- wet-etch step in which H3PO4 in water breaks the Si-O bond of the SiO2 cluster model Si(OH)2F-OSiH3, 3 added explicit waters, c(etchant) = 1 mol/L, along the associative path: PBE0-D3(BJ)/SMD//B3LYP-D4 (remark: this method missed its lab check) free energy of the adduct intermediate relative to the isolated reactants at 25 °C 24.3 kJ/mol
- rupture of the Si–O bond of Si(OH)F2-OSiH3 (a molecular model of SiO2) on attack by acetic acid in water, 3 added explicit waters, c(etchant) = 1 mol/L, along the associative path: ωB97M-V/SMD//B3LYP-D4 (remark: this method missed its lab check) free energy of the adduct intermediate relative to the isolated reactants at 25 °C 35.0 kJ/mol, Gibbs free energy of the product complex relative to the separated reactants at 25 °C 42.2 kJ/mol
- breaking of the silicon-silicon bond in Si(OH)3-SiH3 (a molecular model of silicon) by the HF2⁻ ion in water, 6 added explicit waters, c(etchant) = 1 mol/L, along the associative path: PBE0-D3(BJ)/SMD//B3LYP-D4 (remark: this method missed its lab check) free energy of the adduct intermediate relative to the isolated reactants at 25 °C 34.6 kJ/mol
- wet-etch step in which HF in water breaks the Sn-O bond of the SnO2 cluster model Sn(OH)2F-OSn(OH)3, 3 additional explicit water molecules, 1 M etchant, pathway in which the metal first binds the incoming group: PBE0-D3(BJ)/SMD//B3LYP-D4 (remark: this method missed its lab check; includes the metal's uptake of water; the metal may hold too few waters; forms with a further bridge, which can be much lower, were left out) G_rel of the intermediate after coordination of a new non-water ligand to the metal and before bond cleavage (25 °C, reference: separated reactants) -110.3 kJ/mol, relative Gibbs energy of TS2 (Sn-O cleavage and H transfer, 25 °C, separated reactants = 0) -59.3 kJ/mol